Simulation summary

aqueous [Fe(C6H5O2)(H2O)4]⁺, octahedral, quintet, ligand bound by 1 phenolic O and 1 phenolic OH, protonated at coordinated phenolic O; ligand, in any protonation state: catecholate; ωB97M-V/SMD//B3LYP-D4 with 12 explicit outer waters; net intrinsic atomic orbital charge of the outer-sphere water molecules 0.33 e
Si vacancy with 2 added H atoms near the Si4O5N2/Si(001) interface, 3.4 Å on the silicon side of interface no. 1; HISS (remark: one site in one model; a nearby site is lower; a lower state of another sort isn't counted; not checked against measurements); Eb relative to 2 free H atoms (positive if bound), at fixed charge q = +2 6.48 eV; Eb relative to 2 free H atoms (positive if bound), at fixed charge q = +1 6.61 eV; Eb relative to 2 free H atoms (positive if bound), at fixed charge q = -1 6.61 eV; Eb relative to 2 free H atoms (positive if bound), at fixed charge q = -2 6.41 eV; binding energy w.r.t. 2 gas-phase H atoms (positive when bound), Fermi level at the valence band edge of Si 6.61 eV; binding energy relative to 2 atomic H (positive if bound), EF = E_VBM + Eg of Si 6.61 eV
wurtzite ZnO (P63mc), Ag on Zn's site next to N on O's site, charge +3, spin 1/2, about Cs symmetry, nucleus: N with 1 O at 1.23 Å and 1 Ag at 2.04 Å, part of the defect and with the most spin; r2SCAN on HSE06 geometries (remark: in a test radical the isotropic part was over 25% off the all-electron value); isotropic ¹⁴N hfcc 42.1 MHz; dipolar hyperfine coupling T of ¹⁴N (A∥ = A_iso + 2T) 37.7 MHz
OH-terminated α-cristobalite SiO2(101) with 4.9 single Si-OH groups per nm², gain peak (mostly the O-H stretch of OH bonded to Si) in the infrared difference spectrum (after less before, reacting groups only, field normal to the surface, 20 cm-1 line width) of the step O-H* + SiMe3(OMe) → O-SiMe2(OMe)* + CH4, 1.6 nm² surface cell; r2SCAN+rVV10 (remark: not checked against measurements; the product may have lower forms); increase in infrared intensity per cell (equivalent single line of the same height) 1.9 km/mol
In2O3 with an amorphous structure, O atom (bonded to 3 In; 2.50 Å from the defect) at interstitial H (charge -1; as H on metal; nearest metals In at 1.8 Å, In at 2.0 Å, In at 3.1 Å, In at 3.2 Å and In at 3.2 Å); r²SCAN (remark: not checked against measurements; a learned potential made the glass; usually not the lowest form at this charge; without the cell's charged background, about 0.2 eV higher per unit of positive charge; with the core hole its sign may differ); initial-state O 1s core-level binding energy shift relative to the O average in the defect-free film -0.25 eV; initial-state O 1s core-level binding energy shift relative to the same atom in the defect-free structure -0.60 eV
gas-phase abstraction Ti(CH3CH(CH3)O)4 + OH → Ti(CH3CH(CH2)O)(CH3CH(CH3)O)3 + H2O; ωB97X-D3(BJ); partial atomic charge (Hirshfeld) on Ti in product 1 0.60 e; interatomic distance R(O-H) of the newly created bond in the second product 0.96 angstrom; O–H Mayer bond order in the second product (new bond) 1.00; Hirshfeld charge on O in the second product -0.33 e
Si2N2O (Cmc21), Ni_Si, total magnetization (μB): 4 for q = 0, 3 for q = -1; r²SCAN (remark: the spin is unsure; such values missed their lab check); FWHM at 0 K of the luminescence from electron capture by a centre of charge 0 0.55 eV
polar orthorhombic HfO2 whose cation sites are 3.12% Al and 3.12% Y, with 1.56% of the O sites vacant to compensate, zero external stress, single Hf30AlYO63 SQS cell, concerted ferroelectric switching via tetragonal geometry; r²SCAN (remark: not checked against measurements; the tetragonal structure is distorted); energy barrier for polarization reversal 55.6 meV per formula unit; E_reversed − E_initial (dopants fixed in place) 11.8 meV per formula unit; c-axis spontaneous polarization, half the polarization change on switching 46.0 μC cm⁻²
fluorinated monoclinic HfO2(-111) surface (18.3 F/nm²), F atom (bonded to W, and to Hf of the surface) of intact adsorbed WF6, surface concentration Γ = 0.76 nm⁻²; HSE06 ΔSCF on r2SCAN+rVV10 geometries (remark: not checked against measurements; the surface is metastable, as it has a lower form; a bond of the surface opens); ΔBE(F 1s) vs. F bonded to W in WF6(g) 0.03 eV
Ga3AlP4 (P-43m), Ir_Ga, ordered phase of the alloy; r2SCAN with HSE06 band edges (remark: spin-orbit coupling matters here, and is left out; less sure for a partly filled d or f shell; a lower state may be missing); donor level (+/0) above Ev 0.78 eV; donor level (+/0) below Ec 1.51 eV; acceptor level (0/-) above Ev 1.34 eV; acceptor level (0/-) below Ec 0.94 eV
gaseous MgCp(OSiMe3), name: (cyclopentadienyl)(trimethylsiloxo)magnesium; B2GP-PLYP-D3(BJ)//ωB97X-D3(BJ) (remark: not checked against measurements); VIE 9.07 eV; adiabatic ionization energy (AIE) including structural rearrangement of the cation 8.62 eV; EA_ad 0.16 eV; E(neutral) − E(anion) at the anion's equilibrium geometry 0.98 eV
M-phase (P21/c) ZrO2 (111) film with 6 layers of metal ions and vacuum on both sides, bare surfaces, 1 La_Zr paired with 1 H_i per 49 Å² of cell area, dopants in the cation layer just below the surface; r2SCAN on r2SCAN+rVV10 geometries (remark: the same calculation in r2SCAN+rVV10 missed its lab check); segregation energy E_seg relative to the centre of the film (negative if favourable) -0.842 eV per La